With r2SCAN, we obtain for Se on As's site next to Zn on Ga's site in zinc-blende GaAs [F-43m] (charge 0) (remark: such values missed their lab check; one k-point can split like atoms by about 0.3 eV) an initial-state E_B(defective) − E_B(pristine) for As 3d, averaged over 3 atoms 3.1 Å from the defect center of -0.30 eV and an initial-state E_B(defective) − E_B(pristine) for As 3d, averaged over 3 atoms 5.1 Å from the defect center of 0.09 eV.